First-principles data

compound & symmetry & method & birefringence & refractive index & experiment \\
\hline
ScNb3O6 & R-3 & PBEsol+U, on the structure from r2SCAN, of the electrons alone, at long wavelengths & 0.230 & 2.993 & - \\
karrooite (Ti$_{2}$MgO$_{5}$) & Cmcm, no. 63 & r2SCAN, of the electrons alone, at long wavelengths & 0.134 & 2.167 & refractive index 2.11 (at 589 nm, least principal value) \\
TiMnO$_{4}$ & Cmmm, no. 65 & PBEsol+U, on the structure from r2SCAN+U, of the electrons alone, at long wavelengths & 0.275 & 3.073 & - \\
Hg8Mo3O13 & P2/c & r2SCAN, of the electrons alone, at long wavelengths & 0.721 & 2.573 & - \\
NaGaTe2 & Pmc21 & r2SCAN, of the electrons alone, at long wavelengths & 0.342 & 2.410 & - \\
SiO2 & R32 & r2SCAN, of the electrons alone, at long wavelengths & 0.015 & 1.431 & SiO2 (quartz, P3121): size of the birefringence 0.009 (amethyst quartz), refractive index 1.54 (rounded) \\
Na12Sr2Ca(CN2)9 & P-3m1 & r2SCAN, of the electrons alone, at long wavelengths & 0.000 & 1.728 & - \\
GaCuSi$_{2}$P$_{4}$ & I-42m, no. 121 & HSE06+D3, of the electrons alone, at long wavelengths & 0.089 & 3.139 & - \\